{"formula": "orthorhombic Au3AlO4", "sg": "Cmmm", "xc": "r²SCAN", "calculated density [g/cm3]": 11.07, "E_coh [eV atom⁻¹]": 4.16}